First-principles data

With DFT-PBEsol, we obtain for Fe7Ni (Im-3m) (under biaxial strain of +1.6% in the (111) plane) a density of states within about 0.2 eV of the Fermi level of 0.778 states/eV per atom, a spin polarisation near the Fermi level of -38.17 % and a largest spin moment on one atom of 2.684 μB.
With RPBE, we obtain for Ti2P (P-62m) a density of states within about 0.2 eV of the Fermi level of 0.906 states/eV per atom.
With PBE+D3(BJ), we obtain for GeSi2C2Sn (P3m1) (+3.6% biaxial strain in the (0001) plane, other dimensions held) a density of states within about 0.2 eV of the Fermi level of 0.101 states/eV per atom.
Calculations on TiTaRu2 (P4/mmm) with WC yield a density of states within about 0.2 eV of the Fermi level of 0.789 states/eV per atom and a mean Fermi velocity of 3.397 10⁵ m/s.
Calculations on Ni3Sn4 (C2/m) (under biaxial strain of +1% in the (001) plane) with DFT-PBE yield a density of states within about 0.2 eV of the Fermi level of 0.453 states/eV per atom, an energy relative to the unstrained cell of 1.662 meV/atom and a mean in-plane stress, positive in tension of 1.524 GPa.
With DFT-r2SCAN, we obtain for TiW2NbSi4 (Pmm2) (uniaxially strained by +2% along [010], zero transverse strain) a density of states within about 0.2 eV of the Fermi level of 0.443 states/eV per atom, an energy relative to the unstrained cell of 6.289 meV/atom and a uniaxial stress, positive in tension of 6.810 GPa.
With DFT-PBEsol, we obtain for RuPt2Ni (P4/mmm) (uniaxially strained by -3.6% along [110], zero transverse strain) a density of states within about 0.2 eV of the Fermi level of 1.435 states/eV per atom, an energy relative to the unstrained cell of 33.63 meV/atom and a uniaxial stress, positive in tension of -23.15 GPa.
Calculations on CuGaSn (I4mm) with RPBE yield a density of states within about 0.2 eV of the Fermi level of 0.389 states/eV per atom and a mean Fermi velocity of 11.52 10⁵ m/s.
With DFT-r2SCAN, we obtain for V2ZrSnH2 (Pmm2) a density of states within about 0.2 eV of the Fermi level of 0.393 states/eV per atom.
Calculations on NaSn3 (Pm-3m) (+2.4% strain applied along the [001] axis) with DFT-PBE yield a density of states within about 0.2 eV of the Fermi level of 0.435 states/eV per atom.
Calculations on MnFeCoNi5 (Pmm2) (under biaxial strain of +3.6% in the (001) plane) with DFT-PBE yield a density of states within about 0.2 eV of the Fermi level of 0.750 states/eV per atom, a spin polarisation near the Fermi level of -26.08 % and a largest spin moment on one atom of 3.099 μB.
Calculations on TaVS5 (I4mm) (at 1 GPa) with DFT-PBEsol yield a density of states within about 0.2 eV of the Fermi level of 0.565 states/eV per atom.
With DFT (LDA), we obtain for PtPd2 (Immm) a density of states within about 0.2 eV of the Fermi level of 1.905 states/eV per atom and a mean Fermi velocity of 3.007 10⁵ m/s.
With MS2, we obtain for SrBiSi2 (P4/mmm) (P = 0.5 GPa) a density of states within about 0.2 eV of the Fermi level of 0.608 states/eV per atom.
Calculations on CuSnO3 (C2/m) with DFT-PBE yield a density of states within about 0.2 eV of the Fermi level of 0.426 states/eV per atom, a spin polarisation near the Fermi level of -81.35 % and a largest spin moment on one atom of 0.594 μB.
With DFT (LDA), we obtain for orthorhombic PtSi (Pnma) (under biaxial strain of -3.6% in the (001) plane) a density of states within about 0.2 eV of the Fermi level of 0.273 states/eV per atom.